Calculated properties

formula  system  functional  result
activated complex through which AlHF2 and SiH4 exchange ligands in the gas phase to form AlH2F and SiH3F  on the singlet potential energy surface  ωB97X-D3(BJ)  r(Si–F) for the bond being formed 1.87 Å; MBO(Si···F) for the bond being formed 0.52
the gas-phase ligand exchange SiF4 + Al(N(CH3)2)3 → SiF3N(CH3)2 + Al(N(CH3)2)2F  -  ωB97X-D3(BJ)  r(Si–F) of the reacting bond in the first reactant 1.57 Å; Mayer bond order of the first reactant's reacting silicon–fluorine bond 1.20; Hirshfeld charge q_Si in reactant 1 0.69 e; length of the reacting Al–N bond in the second reactant 1.78 Å; MBO(Al–N) for the reacting bond in the second reactant 1.11; q_Hirshfeld(Al) in reactant 2 0.58 e